[rVV10] Sc2Sb2Se3Te3 (space group Cm, No. 8): bulk modulus = 36 GPa
[r²SCAN] Y2Ir6B (space group Fm-3m, No. 225): bulk modulus = 239 GPa
[PET-OMAD-S (machine-learned potential)] PtCu4 (space group I4/m): bulk modulus = 174 GPa
[PET-MAD-S 1.6 (machine-learned potential)] V11Ru (space group Immm, No. 71): bulk modulus = 144 GPa
[EAM (force field)] Co2NiCu2 (space group I4mm, No. 107): bulk modulus = 153 GPa
[PET-OMat-S (machine-learned potential)] FeCuTi4Si4 (space group Cm, No. 8): bulk modulus = 151 GPa
[PET-OMat-S+D3(BJ) (machine-learned potential)] Be6SeS5 (space group P31m): bulk modulus = 38 GPa
[PBEsol] AlNbO4 (space group I41md): bulk modulus = 220 GPa
[MACE-MPA-0 (machine-learned potential)] Zn7S3Te3Se (space group Cm): bulk modulus = 50 GPa
[SevenNet-0+D3(BJ) (machine-learned potential)] La4N2O3 (space group C2/m, No. 12): bulk modulus = 81 GPa
[SevenNet-l3i5 (machine-learned potential)] Pt4Ag5 (space group I4/mmm, No. 139): bulk modulus = 149 GPa
[MACE-MPA-0 (machine-learned potential)] MgBiO3 (space group R-3, No. 148): bulk modulus = 126 GPa
[PBEsol] FrCsMn2Br6 (space group P-6m2, No. 187) (remark: not the ground state): bulk modulus = 15 GPa
[PBEsol] Y5RhPd4 (space group P4/mmm, No. 123): bulk modulus = 104 GPa
[PET-MAD-S 1.6 (machine-learned potential)] VZn2CdGa3 (space group C2/m, No. 12): bulk modulus = 88 GPa
[PBEsol] Fe4Pt4Ni (space group I4/mmm): bulk modulus = 223 GPa
[PBEsol] BaCuO2 (barium cuprate) (space group P3121, No. 152): bulk modulus = 84 GPa [experimental value: BaCuO2 (Im-3m): bulk modulus = 114 GPa]
[PBEsol] RhPt2Pd8 (space group C2/m): bulk modulus = 228 GPa
[PET-OMAD-S (machine-learned potential)] YMoN3 (space group Cmcm, No. 63): bulk modulus = 152 GPa
[PET-OMat-S (machine-learned potential)] RhAg5Au3 (space group Imm2): bulk modulus = 113 GPa
[HSE06] Ti3Ta3GeSi2 (space group P-62m, No. 189): bulk modulus = 192 GPa
[MACE-MPA-0+D3(BJ) (machine-learned potential)] InGa2TeSe2 (space group Cm, No. 8): bulk modulus = 30 GPa
[r²SCAN] Ga3SiCP2N (space group Pm, No. 6): bulk modulus = 133 GPa
[PBEsol] Cs3K2AgSb2 (space group R-3m, No. 166): bulk modulus = 15 GPa